Within r2SCAN+rVV10, non-crystalline ZrAlHfOxNy (Zr:Al:Hf = 63:27:10, O:N = 50:50) (remark: a learned potential made the glass) is found to have a mass per unit volume of 5.542 g/cm^3, a Young's modulus of elasticity of 149 GPa, a mean coordination of the cations of 5.43, a mean bond length ⟨d⟩ of 2.091 Å and a formation energy per atom of -2.51 eV/atom.